1. tetragonal Mg$_2$Pd$_8$Zn (#123): PBEsol heat of formation -0.4 eV atom⁻¹
2. trigonal tin sesquiselenide (#164): HSE06+D3(BJ) (remark: doubtful: it includes the strain energy of another functional's geometry) heat of formation -0.4 eV atom⁻¹